First-principles data

substitutional Au on the Zr site in amorphous Zr₄₁Si₁₁N₄₈, average over sites by RPBE on r2SCAN geometries (remark: not checked against measurements; a learned potential made the glass; some hops don't start from their lowest state; sites were chosen for an easy hop of the host's atom) => barrier to hop into a neighbouring Zr vacancy 0.31 eV